{"compound": "orthorhombic AlLa3Si2", "space_group": "Pnma, orthorhombic", "method": "DFT (r2SCAN)", "ρλ figure of merit along the worst transport axis [×10⁻¹⁶ Ω m²]": 84.5}
{"compound": "tetragonal Sn4InIr3Ba2", "space_group": "P-4m2, tetragonal", "method": "DFT (r2SCAN)", "crystallographic density Dx [g/cm^3]": 9.72}